Computed values

[GGA-PBEsol] rhombohedral YOF: hole mass (harmonic mean over directions) = 2.650 m_e
[GGA-PBEsol] Zn2Cd2Se3Te (space group Pmm2) (remark: doubtful): hole mass (harmonic mean over directions) = 0.129 m_e
[MS2] ordered Sn0.5Si0.5O2 (space group I-4, #82) (remark: doubtful): hole mass (harmonic mean over directions) = 4.335 m_e
[GGA-PBE] ScBiO3 (space group R3c) (remark: doubtful): hole mass (harmonic mean over directions) = 2.422 m_e
[GGA-PBEsol] ordered CuGa0.5Al0.5O2 (space group P-3m1, #164), (0001)-plane biaxial strain: -1% (remark: doubtful): hole mass (harmonic mean over directions) = 4.186 m_e
[GGA-PBE] CdTe, using the HgTe cell parameters: hole mass (harmonic mean over directions) = 0.151 m_e; vs expt.: unstrained CdTe (F-43m): hole mass = 0.63 m_e
[GGA-PBEsol] NaLiGa2Se4 (space group C2221): hole mass (harmonic mean over directions) = 0.589 m_e
[GGA-PBEsol] ZnSiN2 (space group R3m, #160): hole mass (harmonic mean over directions) = 0.563 m_e, shear modulus (Hill average) = 93.26 GPa, Young's modulus (Hill average) = 239.6 GPa, elastic constant C11 = 336.2 GPa, elastic constant C12 = 121.8 GPa
[GGA-PBE] ordered Mg0.75Zn0.25O (space group Pmmm, #47), shear strain of +2.25% between the [001] and [100] directions: hole mass (harmonic mean over directions) = 1.516 m_e, energy relative to the unstrained cell = 1.054 meV/atom, shear stress = 1.541 GPa
[DFT-LDA] K2Ca2AsBi (space group P4mm, #99) (remark: doubtful): hole mass (harmonic mean over directions) = 2.012 m_e
[GGA-PBE] HfO2 (space group P42/nmc), -0.5% biaxial strain in the (001) plane (remark: doubtful): hole mass (harmonic mean over directions) = 1.221 m_e
[GGA-PBE] ordered InP0.875As0.125 (space group Cm, #8), (010)-plane biaxial strain: -2%: hole mass (harmonic mean over directions) = 0.118 m_e, energy relative to the unstrained cell = 8.026 meV/atom, mean in-plane stress, positive in tension = -2.410 GPa
[GGA-PBEsol] ScSbSe2Te (space group R3m, #160) (remark: doubtful: the gap is so narrow that the bands may be inverted): hole mass (harmonic mean over directions) = 0.183 m_e
[GGA-PBE] Mg2ZnO3 (space group C2/m, #12), (010)-plane biaxial strain: -1%: hole mass (harmonic mean over directions) = 1.361 m_e, energy relative to the unstrained cell = 2.250 meV/atom, mean in-plane stress, positive in tension = -3.457 GPa
[PBE+D3(BJ)] SnZnO2 (space group P4mm, #99) (remark: doubtful): hole mass (harmonic mean over directions) = 1.174 m_e
[GGA-PBEsol] ordered Sn0.2Si0.8C (space group Cm, #8): hole mass (harmonic mean over directions) = 0.621 m_e
[GGA-PBE] MgZn5O6 (space group R3), +2% biaxial strain in the (0001) plane, other dimensions held: hole mass (harmonic mean over directions) = 0.594 m_e
[GFN1-xTB (tight binding)] ordered Ge0.4Si0.6 (space group C2/m, #12): hole mass (harmonic mean over directions) = 0.204 m_e
[GGA-PBE] In2Ga3P5 (space group I-4m2): hole mass (harmonic mean over directions) = 0.167 m_e
[GGA-PBEsol] Al3As2Sb (space group P3m1, #156), (10-10)-plane biaxial strain: +0.5%: hole mass (harmonic mean over directions) = 0.228 m_e, energy relative to the unstrained cell = 0.489 meV/atom, mean in-plane stress, positive in tension = 0.629 GPa
[GGA-PBEsol] Li2NbBiO6 (space group R3): hole mass (harmonic mean over directions) = 2.104 m_e
[GGA-PBE] Ba2SrTi3O9 (space group Amm2, #38), (001)-plane biaxial strain: -1% (remark: doubtful): hole mass (harmonic mean over directions) = 1.129 m_e
[GGA-PBEsol] Hf3SnO8 (space group Pmm2, #25), uniaxially strained by +1% along [100]: hole mass (harmonic mean over directions) = 1.450 m_e
[r²SCAN] zincblende GeC: hole mass (harmonic mean over directions) = 0.325 m_e, shear modulus (Hill average) = 159.5 GPa, Young's modulus (Hill average) = 372.5 GPa, elastic constant C12 = 111.4 GPa, elastic constant C44 = 200.6 GPa